| Formula | Space group | Case | Theory | Remark | Result |
|---|---|---|---|---|---|
| Zr3N | R-3c | - | DFT (r2SCAN) | - | cell volume per atom 18.2 Å³/atom |
| Sc3Fe | Cmcm | - | DFT (r2SCAN) | - | cell volume per atom 20.8 Å³/atom |
| KTbTe4 | P4/nbm, tetragonal | - | hybrid DFT (HSE06) | 4f levels left out | theoretical smallest direct band-gap energy Eg,dir 1.64 eV |
| Sr2InNbO6 | P21/c | (10-1) surface | DFT (r2SCAN) | - | surface energy per unit area 1.27 J/m^2 |
| TiTa | P4/nmm, tetragonal | - | DFT-PBEsol | - | ρ 11.08 g/cm^3; E_hull (compound itself excluded from the hull) 73 meV atom⁻¹; DOS(EF) 1.84 per eV per atom |
| ZnGa4As4S | R3m | - | hybrid DFT (HSE06) | - | HSE06 Fermi surface complexity factor for electrons 0.9; smallest principal electron effective mass (HSE06) 0.09 m_0; maximum eigenvalue of the electron effective mass tensor at the HSE06 level 0.10 m_0; minimum same-k energy spacing from the lowest conduction band to the next near the conduction band minimum in HSE06 0.18 eV; assured n-type complexity factor calculated with the HSE06 hybrid functional 0.9; assured electron DOS mass mde calculated with the HSE06 hybrid functional 0.09 m_0 |
| NaNbO2 | P63/mmc, hexagonal | - | DFT (r2SCAN) | - | bulk modulus 163 GPa |
| Ag2Ga2SeS3 | C2, monoclinic | - | DD-r²SCANH with spin-orbit coupling | - | energy by which the lowest direct gap exceeds the band gap with the DD-r2SCANH functional 0.00 eV |
| (C4H4N2)(C2I2) | P-1, triclinic | - | DFT (r2SCAN) | - | ε_elec from r2SCAN 3.46 |
| UCo2Ge2(0 0 1) surface | I4/mmm, tetragonal | - | DFT (r2SCAN) | - | surface energy per unit area 1.58 J/m^2 |
| ilmenite-type sodium niobium oxide | - | - | DFT (r2SCAN) | - | a-axis lattice thermal conductivity at 300 K (r2SCAN, phonon BTE) 6.13 W m-1 K-1; BTE-calculated b-direction phonon thermal conductivity κph at 300 K in r2SCAN 6.13 W m-1 K-1; κph ∥ c (300 K, BTE, r2SCAN) 2.90 W m-1 K-1; phonon MFP at 50% of cumulative κL at 300 K from the Boltzmann transport equation with r2SCAN 22.8 nm; isotope-pure κph at T = 300 K, averaged over directions (BTE, r2SCAN) 5.05 W m-1 K-1; four-phonon scattering rate of heat-carrying phonons normalized to their total rate at 300 K (Boltzmann equation, r2SCAN functional) 7.0 % |
| mullite-type Bi2Al4O9 | - | gap: G0W0, wavelength: 248, period: 100, width: 30, height: 150 | Meep, on r²SCAN with the gap of G0W0@r²SCAN | - | wire-grid extinction ratio (ER) at λ = 248 nm 0.2 dB; TM transmittance of the wire-grid polarizer at 248 nm 99 % |